Computed values

When VW2MoSi8 (P4/mmm) is calculated with BEEF-vdW, the average DOS within approximately ±0.4 eV of the Fermi level is 0.237 states/eV per atom. We ran r2SCAN meta-GGA on ordered Mg0.25Zn0.75S (Amm2) and found that its lowest Γ-point phonon frequency excluding acoustic modes (imaginary reported as negative) is 69.39 cm^-1, its mean clamped-ion dielectric constant is 4.981 and its orientationally averaged refractive index in the long-wavelength limit is 2.232. When MgPbC4N4S4 (I-4) is calculated with DFT (PBEsol), the mean clamped-ion dielectric constant is 3.962, the orientationally averaged refractive index in the long-wavelength limit is 1.990 and the birefringence Δn (ne − no) is -0.085. We ran HSE06 hybrid DFT on ordered Mg0.6Zn0.4O (C2/m) (+0.75% biaxial strain parallel to (010)) and found that its calculated lowest direct band-gap energy E_dir is 4.688 eV, its energy relative to the unstrained structure is 1.232 meV atom⁻¹ and its average of the two in-plane principal stresses (tension taken as positive) is 2.753 GPa. When MgLuScIn (F-43m) (lattice parameters set to MgLaScIn values) is calculated with AM05, the average DOS within approximately ±0.2 eV of the Fermi level is 0.841 states/eV per atom and the mean carrier speed at the Fermi energy is 3.119 10⁵ m/s. We ran DFT (PBEsol) on LaNiZnGe (R3m) and found that its (ρλ)_avg over directions is 13.84 10⁻¹⁶ Ω m², its ab-plane ρ × λ is 12.92 10⁻¹⁶ Ω m², its ρλ product along [001] is 16.13 10⁻¹⁶ Ω m², its Poisson's ratio (Voigt–Reuss–Hill average) is 0.331, its longitudinal wave speed cL in a polycrystal is 4.278 km s⁻¹ and its speed of sound (shear waves, polycrystal) is 2.152 km s⁻¹. When LiNO2 (Imm2) is calculated with revPBE0, the calculated E_gap is 5.02 eV. When ordered ScTiSi0.75Ge0.25 (I4mm) is calculated with PET-OMat-S (machine-learned potential), the K0 is 96 GPa. We ran HISS on ZnAsP (Cm) and found that its calculated E_gap is 0.00 eV. We ran DFT (PBEsol) on BaYZnAg3 (Cc) and found that its atomic volume is 24.0 Å³/atom. When ordered MgScMo0.5W0.5O4 (C2/m) (10 GPa) is calculated with HSE06 hybrid DFT (remark: not the ground state), the calculated lowest direct band-gap energy E_dir is 1.634 eV and the largest on-site spin moment is 1.580 μB. When C5H3ClN2O2 (P1) (at 6 GPa) is calculated with HSE06+D3(BJ) (remark: without LO-TO splitting), the highest Γ-point phonon frequency is 3297 cm^-1. We ran WC on Si5C3Ge2 (I-4m2) and found that its average DOS within approximately ±0.2 eV of the Fermi level is 0.161 states/eV per atom. We ran r2SCAN meta-GGA on V2O5 (P-1) and found that its d_max from O to its first coordination shell is 1.991 Å. We ran DFT (PBEsol) on CrFe4Pd (F-43m) (remark: doubtful) and found that its single-crystal elastic constant C44 is 130.2 GPa, its largest on-site spin moment is 2.261 μB, its Poisson's ratio (Voigt–Reuss–Hill average) is 0.243, its longitudinal wave speed cL in a polycrystal is 6.155 km s⁻¹, its speed of sound (shear waves, polycrystal) is 3.587 km s⁻¹ and its Debye temperature from elastic constants is 520.7 K. When Ba2GeO4 (I4/mmm) (on the lattice of Ba2SnO4) is calculated with HSE06+BSE, the real part of the complex refractive index at 589 nm with excitonic effects is 2.143. As measured, unstrained Ba2GeO4 (orthorhombic, Pnma) has a refractive index of 1.83 (at 589 nm, least principal value). We ran HSE06 hybrid DFT on ordered Sr0.5Ca0.5Ir2Ge2 (Cmmm) (remark: without LO-TO splitting) and found that its highest Γ-point phonon frequency is 267 cm^-1. We ran DFT (PBEsol) on Al2NP (R3m) and found that its enthalpy of formation is -0.68 eV/atom. We ran SevenNet-l3i5 (machine-learned potential) on Zr2O (P42/mnm) and found that its enthalpy of formation is -1.77 eV/atom. When CaTa2O6 (C2/m) is calculated with evGW0@r2SCAN, the calculated lowest direct band-gap energy E_dir is 6.695 eV. When Nb2Fe3Co (R-3m) is calculated with HSE06 hybrid DFT, the magnetization M is 1.81 μ_B/atom. When MgLuNO (Pmma) is calculated with r2SCAN meta-GGA, the a is 4.614 Å, the lattice parameter b is 3.828 Å, the cell parameter along the c axis is 6.148 Å, the calculated density is 7.013 g cm⁻³ and the mean nearest-neighbour distance is 2.074 Å. When ScPt2Ag (P4/mmm) is calculated with DFT (PBEsol) (remark: doubtful), the average DOS within approximately ±0.2 eV of the Fermi level is 0.322 states/eV per atom and the mean carrier speed at the Fermi energy is 4.009 10⁵ m/s. When ZrW2MoSi8 (Pmmm) is calculated with DFT (PBEsol) (remark: without LO-TO splitting), the highest Γ-point phonon frequency is 421 cm^-1.